DFT results

compound & symmetry & functional & result \\
\hline
trigonal BiZn2CaSb & P3m1, trigonal & r2SCAN+rVV10 & field gradient Vzz (Ca) 0.12 ×10²¹ V/m²; field gradient's asymmetry (Ca) 0.00; quadrupole coupling size (Ca) 0.121 MHz; highest NQR line (Ca) 0.026 MHz; field gradient Vzz (Bi) -2.28 ×10²¹ V/m²; field gradient's asymmetry (Bi) 0.00 \\
monoclinic PaCuTlS4 & P21/m, monoclinic & r2SCAN meta-GGA & field gradient Vzz (Tl) -8.48 ×10²¹ V/m²; field gradient's asymmetry (Tl) 0.25; field gradient Vzz (Cu) -4.23 ×10²¹ V/m²; field gradient's asymmetry (Cu) 0.80; quadrupole coupling size (Cu) 22.5 MHz; highest NQR line (Cu) 12.4 MHz \\
Sc6Zn2ON & Fm-3m & r2SCAN meta-GGA & field gradient Vzz (N) 0.00 ×10²¹ V/m² \\
orthorhombic Zn3CaBa2 & Cmmm, orthorhombic & r2SCAN meta-GGA & field gradient Vzz (Ca) 1.12 ×10²¹ V/m²; field gradient's asymmetry (Ca) 0.37; quadrupole coupling size (Ca) 1.11 MHz; highest NQR line (Ca) 0.234 MHz \\